Simulation summary

Within optB86b-vdW on r2SCAN geometries, a palladium-for-platinum substitution in PtAl2 in Fm-3m (chemical potentials bounded by the elemental phases or spontaneous vacancy formation, competing compounds not considered) (remark: not checked against measurements) is found to have a solution energy of Pd under Pt-rich conditions, relative to bulk Pd of 0.83 eV and a solution energy of Pd under Al-rich conditions, relative to bulk Pd of -1.83 eV.
Cr on Ta's site in TaN in P-62m (the lowest of the inequivalent sites, rich limits set by the pure elements or spontaneous vacancies, ignoring other compounds) was studied in r2SCAN meta-GGA (remark: not checked against measurements; may not be converged with the cell's size), where its solution energy of Cr under Ta-rich conditions, relative to bulk Cr equals 1.69 eV and its solution energy of Cr under N-rich conditions, relative to bulk Cr equals -1.00 eV.
A tin interstitial defect in NbSi2 in P6222 was studied in PBEsol on r2SCAN geometries (remark: not checked against measurements; it pushes an atom of Si off its site), where its solution energy of Sn relative to bulk Sn equals 4.50 eV.
A cadmium-for-carbon substitution in ZrC in Fm-3m (chemical potentials bounded by the elemental phases or spontaneous vacancy formation, competing compounds not considered) was studied in optB86b-vdW on r2SCAN geometries (remark: not checked against measurements), where its solution energy of Cd under Zr-rich conditions, relative to bulk Cd equals 3.82 eV and its solution energy of Cd under C-rich conditions, relative to bulk Cd equals 5.01 eV.
Within r2SCAN meta-GGA, a nitrogen interstitial defect in TiSi2 in Cmcm (most stable position, N coordination: 3 Si + 2 Ti, N precursor: NH3, by-product: H2) (remark: not checked against measurements) is found to have a solution energy without ZPE correction of 2.11 eV and a ZPE-corrected solution energy of 1.70 eV.
Within PBEsol on r2SCAN geometries, Zn on W's site in W2C in P-31m (remark: not checked against measurements) is found to have a defect formation energy of dissolved Zn, chemical potentials fixed by bulk Zn and bulk W of 1.37 eV.
A beryllium-for-silicon substitution in ZrSi2 in Cmcm (lowest-energy inequivalent site) was studied in RPBE on r2SCAN geometries (remark: not checked against measurements), where its defect formation energy of dissolved Be, chemical potentials fixed by bulk Be and bulk Si equals 0.00 eV.
An aluminum-for-silicon substitution in Mo3Si in Pm-3n (chemical potentials bounded by the elemental phases or spontaneous vacancy formation, competing compounds not considered) was studied in optB86b-vdW on r2SCAN geometries (remark: not checked against measurements), where its solution energy of Al under Mo-rich conditions, relative to bulk Al equals -0.98 eV and its solution energy of Al under Si-rich conditions, relative to bulk Al equals 0.25 eV.
An osmium-for-scandium substitution in ScAl in Pm-3m (chemical potentials bounded by the elemental phases or spontaneous vacancy formation, competing compounds not considered) was studied in r2SCAN meta-GGA (remark: not checked against measurements), where its solution energy of Os under Sc-rich conditions, relative to bulk Os equals 1.08 eV and its solution energy of Os under Al-rich conditions, relative to bulk Os equals 0.09 eV.
A zirconium-for-nickel substitution in Ni2Al3 in P-3m1 (chemical potentials bounded by the elemental phases or spontaneous vacancy formation, competing compounds not considered) was studied in r2SCAN meta-GGA (remark: not checked against measurements), where its solution energy of Zr under Ni-rich conditions, relative to bulk Zr equals 2.78 eV and its solution energy of Zr under Al-rich conditions, relative to bulk Zr equals 1.19 eV.
an Rh atom dissolved interstitially in amorphous Na2Si2O5 (defect charge +1, EF at mid-gap, mean over cells (lowest-energy site in each)) was studied in r2SCAN+rVV10 on r2SCAN geometries (remark: not checked against measurements; a learned potential made the glass), where its solution energy relative to bulk Rh equals 2.30 eV and its dissolution energy with respect to a free Rh atom equals -3.49 eV.
Within RPBE on r2SCAN geometries, a potassium-for-silicon substitution in TaSi2 in P6222 (remark: not checked against measurements) is found to have a defect formation energy of dissolved K, chemical potentials fixed by bulk K and bulk Si of 6.68 eV.
Li on Rh's site in RhSi in Pnma was studied in r2SCAN meta-GGA (remark: not checked against measurements), where its defect formation energy of dissolved Li, chemical potentials fixed by bulk Li and bulk Rh equals 1.68 eV.
Within PBEsol on r2SCAN geometries, a germanium-for-nitrogen substitution in WN in Pm-3m (remark: not checked against measurements) is found to have an E_sol(Ge) vs. bulk Ge and N2 of 4.74 eV.
A platinum-for-aluminum substitution in OsAl in Pm-3m was studied in optB86b-vdW on r2SCAN geometries (remark: not checked against measurements), where its defect formation energy of dissolved Pt, chemical potentials fixed by bulk Pt and bulk Al equals 1.71 eV.
Within r2SCAN meta-GGA, an extra Ru atom in amorphous WO3 (charge 0, mean over cells' lowest sites) (remark: not checked against measurements; a learned potential made the glass; charge or spin leaves the guest in some cells; the glass settled further in some cells) is found to have a solution energy relative to bulk Ru of 1.65 eV and a dissolution energy with respect to a free Ru atom of -4.62 eV.